Formula & Space group & Case & observed & Method & Remark & Result \\
\hline
ordered Mg$_{0.5}$Zn$_{0.5}$O & P4/mmm & - & - & PBEsol & - & bulk modulus K 174 GPa \\
TiTaSi$_{2}$ & R-3m & - & - & PBEsol & - & bulk modulus K 144 GPa \\
Ga$_{3}$N$_{2}$As & I-4m2 & - & - & PBEsol & - & elastic Debye temperature θ$_{D}$ 420.3 K \\
TiTaW2 & P4mm & - & - & SevenNet-0 (machine-learned potential) & - & minimum optical phonon frequency ω$_{min}$ at the Γ point (imaginary modes negative) 78.88 cm⁻¹ \\
InGa$_{2}$AlP$_{4}$ & P-42m & - & - & PBEsol & - & shear modulus (VRH average) 44.21 GPa; isotropic Young's modulus in the Voigt–Reuss–Hill (VRH) scheme 112.0 GPa; elastic stiffness c11 118.4 GPa; elastic stiffness c12 59.28 GPa; elastic stiffness c13 59.76 GPa \\
rocksalt CsBr & - & - & a = 7.23 Å (β, rock-salt); CsBr (CsCl structure, Pm-3m): density 4.45 g/cm³ (293 K, X-ray) & PBEsol & - & length of lattice vector a 7.188 angstrom; mass density 3.806 g/cm3; mean distance to the closest neighbouring atom 3.594 angstrom; average bond length from Cs to its 6 closest atoms 3.594 angstrom \\
Ni3Sn & P63/mmc & - & - & LDA & doubtful & N(E) within ~0.2 eV of E$_{F}$ 0.538 states/eV per atom \\
B1 CaO & - & +3.6% biaxial (001) strain at constant perpendicular cell length & - & r2SCAN & - & harmonic mean of the directional hole effective masses 0.907 m0; E(ε) − E(0) 27.35 meV atom⁻¹; ⟨σ$_{∥}$⟩ (tension positive) 8.275 GPa \\
WVGeSi$_{3}$ & P4mm & - & - & PBEsol & - & minimum optical phonon frequency ω$_{min}$ at the Γ point (imaginary modes negative) 151.4 cm⁻¹; phonon contribution to the basal-plane electrical resistivity at 300 K 14.27 micro-ohm cm; c-axis electron-phonon resistivity at 300 K 41.03 micro-ohm cm; electron-phonon coupling parameter 0.176; 300 K electron mean free path 11.67 nm \\
CaBe$_{2}$Sb$_{2}$ & P-3m1 & - & - & PET-MAD-S 1.6 (machine-learned potential) & doubtful: the cell is unstable against strain in DFT & elastic stiffness c11 110.8 GPa; elastic stiffness c12 30.29 GPa; elastic stiffness c13 34.70 GPa; elastic stiffness c33 93.48 GPa; elastic stiffness c44 -35.30 GPa \\
SrPb$_{3}$Te$_{4}$ & Pm-3m & - & - & PBE & - & bulk modulus K 37 GPa \\
TiPtSi & Pnma & cell parameters taken from ZrPtSi & - & PBEsol & - & mean distance to the closest neighbouring atom 2.549 angstrom; ⟨d⟩ from the Ti site to its 15 NNs 3.037 angstrom \\
NbWAl$_{6}$ & Cmmm & - & - & PET-OMat-S (machine-learned potential) & - & E$_{f}$ -0.28 eV/atom \\
HfWN$_{2}$ & P-6m2 & - & - & PET-OMat-S (machine-learned potential) & - & minimum optical phonon frequency ω$_{min}$ at the Γ point (imaginary modes negative) 126.7 cm⁻¹ \\
SrGe4 & I4/mmm & - & - & PBEsol & - & E$_{f}$ -0.24 eV/atom \\
HfZr2B6 & R-3m & - & - & PBE & - & cell volume per atom 10.2 A^3/atom \\